Computed values

compound & case & method & total carbon spin population [electrons] & total silicon spin population [electrons] \\
\hline
4H-SiC & C self-interstitial paired with the C self-interstitial, 4H polytype, charge state +1, S = 1/2, approximately Cs symmetry & PBEsol on HSE06 geometries & 0.76 & 0.24 \\